| Formula | Symmetry | Method | Calculated minimum direct band gap [eV] |
|---|---|---|---|
| BaCaO₅Pd₂ | P-1, triclinic | r²SCAN | 0.68 |